Computed values

(010) Sr₂GeNAs surface (P2₁/m, #11), 5.9 Å film / HSE06 hybrid DFT / nearest-neighbor distance averaged over all atoms 2.285 Å / extent of the slab's atomic coordinates along the surface normal 5.053 Å / shortest nearest-neighbor distance 1.731 Å
ScIn2Hf4N7 (C2/m), neutral Hf vacancy (site 1 of 2), 28-atom cell, from the pure elements / DFT (PBEsol) / formation enthalpy 2.6 eV
Rh₆PtGa (C2/m, #12), neutral Vac_Pt defect, 32-atom cell, from the pure elements / DFT (PBEsol) / formation enthalpy 1.9 eV
NbNi2 (Fd-3m), Hf substituting for Nb, 1 in 8 / DFT (PBEsol) (remark: doubtful) / net magnetic moment of the simulation cell (spin only) 3.388 Bohr magnetons
Mn₂Ga₂Si, (0001) thin film, about 10 Å thick (on the ordered crystal's own axes) / r2SCAN meta-GGA / vacuum work function 4.4 eV
PbSnS₂ (R3m, #160), N_S defect (6-fold site), 1 in 14 / r2SCAN+rVV10 / substitutional energy 3.1 eV
La2ZnN2 (I4/mmm), O substituting for N, 1 in 10 / r2SCAN meta-GGA / a-axis lattice constant 3.741 Å / c 12.91 Å / average distance from the dopant atom to the nearest neighboring atom 2.251 Å / volume change per atom -0.089 %
TiNiSi₄ (C2/m, #12), neutral Ti_Ni defect, 36-atom cell / DFT-LDA / N(E) within ~0.4 eV of EF 0.373 states/eV per atom
LaAu₃In₄ (P4/mmm, #123), neutral Vac_In defect, 32-atom cell, from the pure elements / r2SCAN meta-GGA / formation enthalpy 1.3 eV
NbIr4Al5 (P4/mmm), Sn substituting for Al (site 3 of 3), 1 in 20 / r2SCAN+SOC / N(E) within ~0.4 eV of EF 0.302 states/eV per atom
(001) LaIrGe surface (P2₁3, #198), 6.5 Å film / MS-PBEl / vacuum work function 3.3 eV
(110) beta-Ni₂P₂O₇ surface, 5.0 Å film / MACE-MPA-0 (machine-learned potential) (remark: not the ground state) / surface energy per unit area 0.6 J/m2
Ti₄NbN₅ (Fmmm, #69) / r2SCAN meta-GGA / average volume per atom 10 Å^3/atom
NbMo₅PtAg (Pmm2, #25), In_Ag defect, 1 in 4 / vdW-DF / N(E) within ~0.4 eV of EF 0.993 states/eV per atom
(010) Sc₂Pt₄AlSi surface (Amm2, #38), 8.8 Å film / DFT (PBEsol) / vacuum work function 4.1 eV
TiNbW₂N₄ (Amm2, #38), neutral Vac_W defect (site 2 of 2), 24-atom cell, from the pure elements / r2SCAN meta-GGA / formation enthalpy 0.3 eV
Cd₂HgSe₃ (R3, #146) / SCAN0 / calculated largest gap near EF 1.645 eV / calculated ε(lowest unoccupied) − ε(highest occupied) 1.645 eV
SrPtZn, (10-10) film, about 12 Å thick (on the ordered crystal's own axes), with La for the outermost Sr / HSE06 hybrid DFT / vacuum work function 2.5 eV
Nb₅WGa₂ (P4̄m2, #115) / DFT (PBEsol) / formation energy per atom -0.2 eV per atom
Pt₂Ag₃ (R3̄m, #166) / DFT (PBEsol) / bulk elastic modulus 182 GPa
Li₁₂Nb₄PO₁₃ (P1, #1) / DFT (PBEsol) (remark: doubtful) / highest spin magnetic moment among all atomic sites 0.118 Bohr magnetons
SnZrBr6 (R-3) / PET-OMat-S (machine-learned potential) (remark: without LO-TO splitting) / maximum zone-center phonon frequency (no LO-TO splitting) 191 cm^-1
(100) SrPdZnGe₂ surface (I4̄m2, #119), 8.5 Å film / r2SCAN+SOC / vacuum work function 3.8 eV
ZrSc₇Si (Fmm2, #42) / DFT (PBEsol) / average volume per atom 22 Å^3/atom